First-principles data

Q: What does r2SCAN meta-GGA give for Cu2SnTe3 (space group Imm2) (+3% biaxial strain in the (010) plane, other dimensions held) (remark: without LO-TO splitting)?
A: The highest-frequency Γ mode without LO–TO splitting is 173 1/cm.